{"formula": "trigonal Ti2Sn2SSe7", "sg": "P3m1, #156", "xc": "r2SCAN+D3(BJ)", "ρ [g/cm^3]": 5.409, "average distance from each atom to its closest neighbor [Å]": 2.641, "a-axis lattice constant [Å]": 3.607, "c [Å]": 25.01, "average Sn-site bond length (6 nearest neighbors) [Å]": 2.686}